{"formula": "diffusion of nickel atoms along the Σ9 coincidence-site-lattice symmetric tilt boundary (221)[1-10] in fcc aluminum", "xc": "DFT (PBEsol)", "remark": "the same calculation in r2SCAN missed its lab check", "energy of the substitutional Ni above the most stable state of Ni there [eV]": 0.40, "energy of the pair of substitutional Ni and a vacancy on Al sites above the most stable state of Ni there [eV]": 0.55, "energy of the Ni interstitial or interstitialcy above the most stable state of Ni there [eV]": 0.00}